According to transition-state theory on r2SCAN+rVV10, bis(ethylcyclopentadienyl)ruthenium adsorbed on a full inhibitor layer of butanoic acid (bound by nPrCOOH → C4H7O2* + ½ H2; 5.6 per nm²) on bare TiN(100) (1.78 nm² cell) (remark: not checked against measurements; with estimated vibrations) has a log10 of the molecular desorption rate constant in s⁻¹ at 150 °C of 12.2. At the transition-state theory on r2SCAN+rVV10 level, MoO2Cl2 adsorbed on 2×1 reconstruction of the Si0.5Ge0.5 (100) surface terminated with one hydrogen per dimerized atom (1.22 nm² periodic slab model) (remark: not checked against measurements; one random arrangement of the alloy) shows a log10 of the molecular desorption rate constant in s⁻¹ at 150 °C of 12.3. At the transition-state theory on r2SCAN+rVV10 level, (1-ethyl-1,4-cyclohexadiene)(ethylbenzene)ruthenium adsorbed on a full inhibitor layer of aniline (bound by aniline → C6H6N* + ½ H2; 5.4 per nm²) on Cu(111) (clean surface) (1.48 nm² periodic slab model) (remark: not checked against measurements; with estimated vibrations) shows a log10 of the molecular desorption rate constant in s⁻¹ at 150 °C of 12.3. According to transition-state theory on rev-vdW-DF2//r2SCAN+rVV10, bis(acetylacetonato)dioxomolybdenum adsorbed on a full inhibitor layer of acetic acid (bound by AcOH → C2H3O2* + ½ H2; 7.4 per nm²), less one molecule per cell, on W(110) (clean surface) (1.48 nm² periodic slab model) (remark: not checked against measurements; with estimated vibrations) has a log10 of the molecular desorption rate constant in s⁻¹ at 150 °C of 12.4. At the transition-state theory on rev-vdW-DF2//r2SCAN+rVV10 level, tetrakis(dimethylamido)hafnium adsorbed on a full inhibitor layer of (dimethylamino)dimethyl(3,3,3-trifluoropropyl)silane (bound by SiMe2(C2H4CF3)(NMe2) + H* → SiC5H10F3* + C2H7N; 1.7 per nm²) on a-HfO2 slab with 6.7 surface OH per nm² (1.19 nm² periodic slab model) (remark: not checked against measurements; one patch of a glass that a learned potential made; with estimated vibrations) shows a log10 of the molecular desorption rate constant in s⁻¹ at 150 °C of 12.6. According to transition-state theory on rev-vdW-DF2//r2SCAN+rVV10, H2O adsorbed on a full inhibitor layer of trimethoxy(propyl)silane (bound by Si(nPr)(OMe)3 + H* → SiC5H13O2* + CH4O; 2.0 per nm²) on W native oxide, modeled as a-WO3 with 4.1 OH/nm² (1.46 nm² periodic slab model) (remark: r2SCAN+rVV10 missed its lab check on layers' densities and losses; one patch of a glass that a learned potential made) has a log10 of the molecular desorption rate constant in s⁻¹ at 150 °C of 12.7. According to transition-state theory on r2SCAN+rVV10, (cyclopentadienyl)indium adsorbed on a full inhibitor layer of (dimethylamino)trimethylsilane (bound by SiMe3(NMe2) → SiC5H14N* + ½ H2; 2.0 per nm²) on Mo(110) (clean surface) (1.54 nm² periodic slab model) (remark: not checked against measurements; it binds more strongly between the inhibitors; rates may be too high at low temperature; with estimated vibrations) has a log10 of the molecular desorption rate constant in s⁻¹ at 150 °C of 12.4. According to transition-state theory on r2SCAN+rVV10, bis(1-dimethylamino-2-propoxo)copper adsorbed on a full inhibitor layer of (dimethylamino)trimethylsilane (bound by SiMe3(NMe2) + H* → SiC3H9* + C2H7N; 2.8 per nm²) on a-SiO2 slab with 4.1 surface OH per nm² (1.45 nm² periodic slab model) (remark: not checked against measurements; crowded by its periodic images; one patch of a glass that a learned potential made; the slab has a lower form; with estimated vibrations) has a log10 of the molecular desorption rate constant in s⁻¹ at 150 °C of 12.0. At the transition-state theory on rev-vdW-DF2//r2SCAN+rVV10 level, H2 adsorbed on amorphous Si3N4 with 4.3 NH2 and 4.3 NH per nm², carrying the product of N-H* + Ru(acac)2(CO)2 → N-Ru(acac)(CO)2* + Hacac (2.33 nm² periodic slab model) (remark: not checked against measurements; one patch of a glass that a learned potential made; the precursor's own reaction is doubtful; the slab has a lower form) shows a log10 of the molecular desorption rate constant in s⁻¹ at 150 °C of 12.9. According to transition-state theory on rev-vdW-DF2//r2SCAN+rVV10, bis(ethylcyclopentadienyl)ruthenium adsorbed on a full inhibitor layer of imidazole (bound by imidazole → C3H3N2* + ½ H2; 4.4 per nm²) on Ru(0001) (clean surface) (1.57 nm² periodic slab model) (remark: not checked against measurements; with estimated vibrations) has a log10 of the molecular desorption rate constant in s⁻¹ at 150 °C of 12.6. At the transition-state theory on r2SCAN+rVV10 level, MoCl5 adsorbed on a full inhibitor layer of butanethiol (bound by BuSH + OH* → C4H9S* + H2O; 5.8 per nm²) on hydroxylated hexagonal La2O3(0001), with 10.0 OH per nm² (1.20 nm² cell) (remark: not checked against measurements; the slab has a lower form; the surface has many forms, and lower ones may exist; with estimated vibrations) shows a log10 of the molecular desorption rate constant in s⁻¹ at 250 °C of 12.8. At the transition-state theory on rev-vdW-DF2//r2SCAN+rVV10 level, tricarbonyl(2,3-dimethylbutadiene)ruthenium adsorbed on Si(100)-(2×1) with one Si–OH and one Si–H per dimer and all Si–OH sites along the same edge of the row (1.18 nm² periodic slab model) (remark: not checked against measurements) shows a log10 of the molecular desorption rate constant in s⁻¹ at 150 °C of 12.0. According to transition-state theory on HSE06-D3(BJ)//r2SCAN+rVV10, tetrakis(dimethylamido)hafnium adsorbed on a full inhibitor layer of ethanol (bound by EtOH + OH* → C2H5O* + H2O; 5.7 per nm²) on wurtzite-type CoO(0001) surface with a bridging OH coverage of 5.7 nm⁻² (model of the native oxide of Co) (1.40 nm² periodic slab model) (remark: not checked against measurements; with estimated vibrations) has a log10 of the molecular desorption rate constant in s⁻¹ at 150 °C of 12.3.